DFT results

When tetragonal Ta₅VPd₂ (P4̄m2, No. 115) is calculated with MACE-MPA-0 (machine-learned potential), the Hill-averaged shear modulus G_H is 75.24 GPa, the Hill-averaged Young's modulus is 201.3 GPa, the single-crystal elastic constant C11 is 340.2 GPa, the single-crystal elastic constant C12 is 134.6 GPa, the single-crystal elastic constant C13 is 138.9 GPa and the single-crystal elastic constant C33 is 356.1 GPa.
We ran r2SCAN on monoclinic Cu₂HgSnTe₄ (C2, No. 5) and found that its calculated density is 6.560 g cm⁻³ and its mean nearest-neighbour (NN) spacing is 2.635 angstrom. As measured, Cu2HgSnTe4 (stannite, I-42m) has a density of 6.76 g/cm³ (300 K, X-ray).